Calculations on intermetallic Zr4FePd (space group P4/mmm, #123) with SevenNet-l3i5 (machine-learned potential) yield a shear modulus (VRH average) of 23.23 GPa, a Young's modulus (Voigt–Reuss–Hill average) of 65.66 GPa, a stiffness matrix element C11 of 176.7 GPa, a stiffness matrix element C12 of 117.9 GPa, a stiffness matrix element C13 of 106.0 GPa and a stiffness matrix element C33 of 138.6 GPa.
With MACE-MPA-0 (machine-learned potential), we obtain for GeB2ZrS3O3 (space group P1, #1) a shear modulus (VRH average) of 16.76 GPa, a Young's modulus (Voigt–Reuss–Hill average) of 41.75 GPa, a Hill-averaged Poisson ratio of 0.245, a polycrystalline longitudinal sound velocity of 3.973 km s⁻¹, a polycrystalline transverse sound velocity of 2.307 km s⁻¹ and an elastic-constant Debye temperature T_D of 294.2 K.
With SevenNet-l3i5 (machine-learned potential), we obtain for intermetallic HfPdCuIn (space group F-43m, #216) a shear modulus (VRH average) of 27.48 GPa, a Young's modulus (Voigt–Reuss–Hill average) of 77.06 GPa, a stiffness matrix element C11 of 150.2 GPa, a stiffness matrix element C12 of 121.5 GPa, a stiffness matrix element C44 of 42.38 GPa and a Hill-averaged Poisson ratio of 0.402.
Calculations on Li2SnGeTe4 (space group Fmm2, #42) with PET-OMat-S (machine-learned potential) yield a shear modulus (VRH average) of 8.85 GPa, a Young's modulus (Voigt–Reuss–Hill average) of 22.58 GPa, a Hill-averaged Poisson ratio of 0.276, a polycrystalline longitudinal sound velocity of 2.482 km s⁻¹, a polycrystalline transverse sound velocity of 1.382 km s⁻¹ and an elastic-constant Debye temperature T_D of 144.2 K.